Computed values

[r2SCAN+D4] ordered InP0.75As0.25, slab model of the (11-20) surface, about 10 Å thick ({110} on the underlying cubic axes), with N for the outermost As: calculated lowest direct band-gap energy E_dir = 1.072 eV